1. metal–ferroelectric–metal stack (P4mm PbZr<sub>0.5</sub>Ti<sub>0.5</sub>O<sub>3</sub> (001) film, RhAl (001) electrodes with Rh termination, short-circuited), 17 cation planes thick, ending in PbO, ordered alloy, CsCl-type RhAl strained to fit the film, abrupt single-domain model: r²SCAN+rVV10 (remark: not checked against measurements; the electrode is strained by up to 5.2%) zero-field P<sub>⊥</sub> of the film-center structure 82.4 μC cm⁻², electric flux density at the center of the film 81.7 μC cm⁻², out-of-plane strain at the film centre with respect to bulk constrained to the same in-plane lattice -0.1 %
2. polar tetragonal (P4mm) PbZr<sub>0.5</sub>Ti<sub>0.5</sub>O<sub>3</sub>(001) slab between the (001) faces of two short-circuited gold electrodes, t = 17 cation planes, (Zr,Ti)O<sub>2</sub> at both ends, ordered alloy, fcc Au electrode adopting the film lattice, abrupt interfaces, monodomain: r²SCAN+rVV10 (remark: not checked against measurements) zero-field P<sub>⊥</sub> of the film-center structure 75.6 μC cm⁻², out-of-plane strain at the film centre with respect to bulk constrained to the same in-plane lattice -0.9 %, mean cation–anion relative polar displacement along the plane normal in the bulk 0.42 angstrom